Formula  Symmetry  Theory  Remark  Result
cubic MgTiRhAl  F4̄3m  r²SCAN  signs depend on the cell's orientation  linear EO (Pockels) coefficient r41 -0.69 pm/V
orthorhombic InP₄N₇  Pmn2₁  r²SCAN  signs depend on the cell's orientation  linear EO (Pockels) coefficient r33 -2.50 pm/V; linear EO (Pockels) coefficient r51 1.73 pm/V; linear EO (Pockels) coefficient r13 0.71 pm/V; linear EO (Pockels) coefficient r23 -0.33 pm/V; linear EO (Pockels) coefficient r42 0.25 pm/V